When Cs₂IBr (Fm-3m) (+1.6% biaxial strain parallel to (001)) is calculated with SevenNet-0 (machine-learned potential), the energy relative to the unstrained structure is 1.209 meV atom⁻¹ and the avg. in-plane stress (+ = tension) is 0.279 GPa. When PdPtFe₆ (P4/mmm) (strained +1.2% in shear between [100] and [001]) is calculated with EAM (force field), the energy relative to the unstrained structure is 0.456 meV atom⁻¹ and the shear stress τ is 0.991 GPa. When Hf5Zr3N8 (Cm) (-1% uniaxial strain along [010]) is calculated with PET-OMAD-S (machine-learned potential), the energy relative to the unstrained structure is 1.121 meV atom⁻¹ and the uniaxial stress (tension positive) is -3.178 GPa. When orthorhombic dicalcium silicide (strained +3.6% in shear between [100] and [010]) is calculated with PET-OMAD-S (machine-learned potential), the energy relative to the unstrained structure is 3.745 meV atom⁻¹ and the shear stress τ is 1.266 GPa. We ran SevenNet-0+D3(BJ) (machine-learned potential) on NaLiMn2O4 (P2) (-1% uniaxial strain along [001]) and found that its energy relative to the unstrained structure is 0.437 meV atom⁻¹ and its uniaxial stress (tension positive) is -1.350 GPa. We ran DFT (PBE) on delta-molybdenum mononitride (P6₃mc) (-1% strain applied along the [0001] axis) (remark: doubtful) and found that its energy relative to the unstrained structure is 2.052 meV atom⁻¹. We ran DFT (PBEsol) on a freestanding sheet of SnZnBr₆ (under an in-plane biaxial strain of +1%) and found that its energy relative to the unstrained structure is 0.716 meV atom⁻¹ and its mean in-plane stress (σ_xx + σ_yy)/2 (negative in compression) is 0.298 N/m. When CoLi₄F₇ (F-43m) ((001) biaxial strain, ε_∥ = +1.5%, ε_⊥ = 0) is calculated with PET-OMat-S (machine-learned potential), the energy relative to the unstrained structure is 1.913 meV atom⁻¹ and the avg. in-plane stress (+ = tension) is 1.549 GPa.